Simulation summary

r²SCAN gives tetragonal antiperovskite Cr3NAs (100) (5.3 Å thin film) (remark: doubtful: the cells may be in different spin or electronic states, so their differences needn't come from the stated change) a surface energy γ of 0.52 J/m². HSE06 predicts that monoclinic Cd2Nb2O7 (cadmium pyroniobate) [C2/m] has a median photon energy of the optical transitions of 9.056 eV. r2SCAN-L gives Si_P in trigonal GaBPSb [P3m1] (site fraction 1/9) a calculated maximum bandgap in the neighbourhood of the Fermi energy of 0.639 eV and a calculated occupied-unoccupied gap of 0.000 eV. r2SCAN+rVV10 predicts that Pt_i^{×} in trigonal TiPtS4 [P-3m1] (24-atom cell, chemical potentials of the pure elements) (remark: doubtful: it includes the strain energy of another functional's geometry) has a formation energy of 0.92 eV. r²SCAN gives orthorhombic CsCNSe (100) [Pnma] (8.1 Å thin film) an EA of 1.13 eV. r²SCAN predicts that orthorhombic Ti2V3Al [Amm2] has an incompressibility of 145 GPa. PET-MAD-S 1.6 (machine-learned potential) gives the (010) surface of Pb3SnS4 [P21/m] (10.3 Å film) a surface energy γ of 0.41 J/m². PBEsol predicts that trigonal SrCaCu2P2 [P-3m1] has a wavenumber of the lowest-lying optical phonon at the Brillouin zone centre (negative if imaginary) of 100.4 cm^-1. TPSS gives Si_W (12-fold site) in A15 tungsten (site fraction 1/32) (remark: doubtful: it includes the strain energy of another functional's geometry) a substitution energy E_sub of -0.02 eV. r2SCAN+D3(BJ) predicts that monoclinic Mo3S2Se4 [Cm] has a cell volume per atom of 19.5 Å³/atom. HSE06 gives the (11-20) surface of RbK5As2 [P3m1] (14.4 Å film) an EA of 2.04 eV. HSEsol predicts that a sheet of Mn2GeI6 [P-31m] (1 layer) (remark: not the ground state) has an EA of 2.91 eV. TASK predicts that the (110) surface of ZrAu2Ga [Fm-3m] (9.3 Å film) has a WF of 4.27 eV. HSE06 gives monoclinic SrPb3Cu2O6 [C2] (remark: doubtful) a net magnetization of 0.00 μ_B/atom. TPSSh gives Ga_Al in calcium titanate-type magnesium aluminum oxide (site fraction 1/20) a calculated maximum bandgap in the neighbourhood of the Fermi energy of 6.164 eV and a calculated occupied-unoccupied gap of 6.164 eV. MACE-MPA-0 (machine-learned potential) predicts that S_As (next to 2 B) in orthorhombic In2GaBAs4 [Pmm2] (site fraction 1/16) has a substitution energy E_sub of -0.93 eV. r²SCAN gives Be_Si in trigonal TaSi2 (tantalum disilicide) [P3112] (site fraction 1/18) a substitution energy E_sub of 0.45 eV. r²SCAN gives Al_i^{×} in trigonal In2Al4N5As [P3m1] (48-atom cell, chemical potentials of the pure elements) (remark: doubtful) a formation energy of 3.70 eV. PBEsol gives a neutral Zr vacancy in ZrTi2NiSi4 [Pm] (32-atom cell) an average DOS within approximately ±0.4 eV of the Fermi level of 0.571 states/eV per atom. PET-OMat-S (machine-learned potential) gives monoclinic Pb5SnSe6 [P2/m] a cell volume per atom of 29.7 Å³/atom. PBEsol predicts that Hf2WAl2Ga [C2/m] has an aggregate compressional wave velocity VP of 5.110 km s⁻¹, a speed of sound (shear waves, polycrystal) of 2.985 km s⁻¹ and a Debye characteristic temperature from elastic data of 383.2 K. vdW-DF3-opt1 gives tetragonal Ba4LaO5 (100) [I4] (17.1 Å thin film) a WF of 2.51 eV. r²SCAN predicts that layered perovskite Sr2VO4 (100) (9.4 Å thin film) has a WF of 2.62 eV. BLYP predicts that tetragonal TaCuGe2 [P4/nmm] has an average DOS within approximately ±0.4 eV of the Fermi level of 0.267 states/eV per atom.